| Compound | Space group | Case | Theory | Remark | Result |
|---|---|---|---|---|---|
| gaseous TaF4(NHMe) | - | name: tetrafluoro(methylamido)tantalum | G0W0@ωB97X-D3(BJ)//ωB97X-D3(BJ) | not checked against measurements | binding energy of occupied level 7 (counted from the highest, with levels of like energy grouped) 15.8 eV; binding energy of occupied level 8 (counted from the highest, with levels of like energy grouped) 15.8 eV; binding energy of occupied level 9 (counted from the highest, with levels of like energy grouped) 16.2 eV; binding energy of occupied level 10 (counted from the highest, with levels of like energy grouped) 16.7 eV; binding energy of occupied level 11 (counted from the highest, with levels of like energy grouped) 17.4 eV; binding energy of occupied level 12 (counted from the highest, with levels of like energy grouped) 17.6 eV |
| orthorhombic hafnium oxide | Pca2₁, orthorhombic | Y-Ti pair (YHf–TiHf), charge 0, spin 1/2, about C1 symmetry, nucleus: Hf with 7 O at 2.03 to 2.25 Å, 2.25 Å from the atom with the most spin | PBEsol on HSE06 geometries | a lower, rearranged state exists; the electron may be partly the host's own | net spin on the atom (in its Voronoi cell) -0.004 electrons |
| Ti2N | P42/mnm | Cr migration by the vacancy mechanism, on Ti's site, paired with a vacancy of Ti | RPBE on r2SCAN geometries | the same calculation in r2SCAN missed its lab check | activation energy of diffusion at a fixed vacancy concentration 2.09 eV |
| cubic aluminum antimonide | F4̄3m, cubic | Se on the Sb site (SeSb) | HSE06 | this method missed its lab check | highest stable charge 1 e; lowest stable charge 0.00 e |
| Si substituting for Ru at the coincidence interface of RuAl(110) with Si-terminated 3C-SiC(111) | - | solute on the most open Ru site, one per 1.64 nm², 13:20 cell match, 16.1° rotation, SiC strain 0.8% and -1.3% | r²SCAN | not checked against measurements; an idealized interface, with no sites tried inside the SiC; the host has moments that may be an artifact | segregation energy from a substitutional site in bulk RuAl (negative if bound) 0.51 eV |
| the aqueous cleavage of the Si-O bond of Si(CH3)(OH)2-OSiH3 (a cluster model of a low-k organosilicate) by HF | - | 1 further explicit water, etchant at 1 mol/L, associative path | LC-ωPBE-D3(BJ)/SMD//B3LYP-D4 | this method missed its lab check; the change with temperature is unreliable | log10 of the Eyring rate per bond in s⁻¹ (80 °C, 1 mol/L of etchant) -1.9 |
| amorphous InGaZnO₄ surface carrying 6.9 × 10¹⁴ OH/cm² | - | band of the Ga-O stretch of OH bonded to Ga (mixed with the Sn-O stretch of O bonded to Ga, In and Sn; Ga-O stretch of O bonded to Ga, In and Sn; 2 modes per cell) at the reacting site after the step O-SnMe3* + H2O → O-SnMe2(OH)* + CH4 (earlier: SnMe4 binds at O-H and loses Me as CH4), cell area 1.2 nm² | PBEsol | not checked against measurements; one small patch, and a learned potential made the glass; another conformer than in r2SCAN+rVV10; the product may have lower forms | infrared intensity (per cell, field normal to the surface) 83 km/mol |
| α-Ga₂O₃:Ta (R-3c) with Ta_Ga on 3.12% of Ga sites, 1.3×10²¹ cm⁻³ | - | periodic array of neutral dopants, at the undoped r2SCAN lattice, site symmetry 1 | r²SCAN | not checked against measurements; another form is close in energy, and other methods may prefer it | mean nearest-neighbor distance of Ta 2.044 Å; shortest nearest-neighbor distance of Ta 1.919 Å; longest nearest-neighbor distance of Ta 2.118 Å; displacement of Ta from the lattice site 0.05 Å; magnetic moment per dopant 1.01 μB; mean nearest-neighbor distance of the replaced atom in the undoped host 1.999 Å |
| bare Mo(110) | - | band of the symmetric C-H stretch of CH3 bonded to C (2 modes per cell) at the reacting site after the step SiH3(NiPr2) → SiH3* + NiPr2*, 1.1 nm² cell | PBEsol | not checked against measurements; the product may have lower forms | infrared intensity (per cell, field normal to the surface) 11 km/mol |
| aqueous [Pb(CH₂N₅)₂(H₂O)₃] complex | - | roughly square pyramidal, singlet, ligand bound by 2 ring N; ligand, in any protonation state: 5-aminotetrazolate | B3LYP-D4/C-PCM with no outer waters | - | shortest bond length from Pb to the ligand's ring N 2.456 Å; longest bond length from Pb to the ligand's ring N 2.538 Å; shortest bond length from Pb to water 2.611 Å; longest bond length from Pb to water 2.868 Å |
| rhombohedral LaAlO3 | R-3c | Pd on La's site | r²SCAN | - | distance from the Pd atom to its nearest neighbour, O (charge -2) 2.34 Å; displacement of the Pd atom from the lattice site (charge -2) 0.37 Å; distance from the Pd atom to its nearest neighbour, O (charge -3) 2.65 Å; displacement of the Pd atom from the lattice site (charge -3) 0.05 Å |
| HZO | Pc, monoclinic | Pt on the Hf site (PtHf), polar orthorhombic phase, Hf and Zr in alternate (001) planes, charge +1, spin 1/2, about C1 symmetry, nucleus: O with 1 Pt at 1.97 Å and 2 Zr at 2.06 to 2.22 Å, 2.91 Å from the atom with the most spin | r2SCAN on HSE06 geometries | - | quadrupole coupling eQVzz/h of ¹⁷O -7.96 MHz; net spin on the atom (in its Voronoi cell) 0.042 electrons |
| the aqueous oxidation of the Si-H bond of SiH2(OH)-H by HO2⁻ | - | 3 further explicit waters, etchant at 1 mol/L, multistep oxidation | PBE0-D3(BJ)/SMD//B3LYP-D4 | this method missed its lab check; the change with temperature is unreliable | log10 of the Eyring rate per bond in s⁻¹ (80 °C, 1 mol/L of etchant) 5.0 |
| h-BN | P63/mmc | O on N's site next to a vacancy of B, at the measured lattice, charge -2, C2 symmetry, atom: the defect's O, with 2 B as neighbours | RPBE | - | single-atom (Einstein) wavenumber (stiffest axis, with all other atoms held) 954 cm-1 |
| bare Ge(100) slab with p(2×2) dimer buckling | - | C atom (in C2H5; bonded to 3 H and C) of reacted AlEt3 (split into C4H10Al (on Ge) and C2H5 (on Ge)), coverage = 0.78/nm2 | PBEsol ΔSCF on r2SCAN+rVV10 geometries | not checked against measurements; other products may be lower | core-level C 1s binding-energy shift (relative to C bonded to 3 H and C in gaseous AlEt3) -1.15 eV |
| the aqueous cleavage of the Si-Si bond of Si(SiH3)(OH)2-SiH3 (a cluster model of silicon) by water | - | 4 further explicit waters, in pure water, direct path with no adduct | r2SCAN-D4/SMD//B3LYP-D4 | this method missed its lab check | Gibbs energy barrier at 25 °C (largest rise from the reactants or any minimum reached first) 78.9 kJ/mol; log10 of the Eyring rate per bond in s⁻¹ (25 °C, in pure water) -1.0 |